Computed values

compound	space group	experiment	theory	remark	ΔE<sub>f</sub> [eV/atom]
RbTaF6	R-3m	-	GGA-PBEsol	-	-3.21
UPdAl intermetallic	P-62m, #189	-	BEEF-vdW	doubtful: it includes the strain energy of another functional's geometry	-0.40
Y<sub>5</sub>ScIr<sub>3</sub>Pd<sub>3</sub> intermetallic	Imm2, #44	-	r2SCAN meta-GGA	-	-0.95
PtSbSe	P2<sub>1</sub>3, #198	-	WC	doubtful: it includes the strain energy of another functional's geometry	-0.45
VMo<sub>2</sub> intermetallic	P2<sub>1</sub>/m, #11	-	MS0	-	-0.11
ordered Ir<sub>2</sub>Mg<sub>0.5</sub>Zn<sub>0.5</sub>Al	I4/mmm, #139	-	MS1	-	-0.63
NaMgAsO<sub>4</sub>	I-4, #82	-	r2SCAN meta-GGA	-	-2.12
ReO3-type uranic oxide	-	formation enthalpy = -1209 kJ/mol (δ, 298.15 K)	r2SCAN meta-GGA	-	-3.22